Simulation summary

HSE06 run on Ag adatom on freestanding monolayer 1T-SnS2 (remark: such sites, shapes and spins missed their lab check) finished: Ag atom height h relative to the outer atomic plane of the sheet at charge 0 = 1.54 Å, atomic charge of Ag by Bader partitioning, total charge 0 = 0.52 e, N_↑ − N_↓ (q = -1) = 0.0 μB, nearest-neighbour Ag–S distance in charge state -1 = 2.52 Å, Ag atom height h relative to the outer atomic plane of the sheet at charge -1 = 0.77 Å, atomic charge of Ag by Bader partitioning, total charge -1 = 0.39 e